DFT results

We ran PET-MAD-S 1.6+D3(BJ) (machine-learned potential) on bromine on the selenium site (Br_{Se}) in Hf2S4Se2Ti (P-3m1) (sublattice concentration 1/8) and found that its energy of substitution is -0.54 eV.
When a neutral vacant ruthenium site (Vac_{Ru}) in Sc-Ru-Pd compound Sc3RuPd2 (P4/mmm) (24-atom supercell, referenced to the pure elements) is calculated with r2SCAN, the defect formation enthalpy ΔH_f is 1.91 eV.